Simulation summary

Formula & Space group & Theory & Result \\
\hline
AgCu$_3$Ru$_2$ & Amm2 & r2SCAN+rVV10 & near-Fermi-level density of states (DOS, window half-width ≈ 0.2 eV) 1.121 states/eV per atom \\
ε-Hf$_3$N$_2$ & - & MS-PBEl & near-Fermi-level density of states (DOS, window half-width ≈ 0.2 eV) 0.286 states/eV per atom \\
C$_6$InLu$_3$N$_{12}$ & R3 & PET-MAD-S 1.6 (machine-learned potential) & formation energy from the elements -0.74 eV/atom \\
Ca2Cd3ZnO6 & C2 & DFT (PBEsol) & mean atomic volume 19.1 Å3/atom \\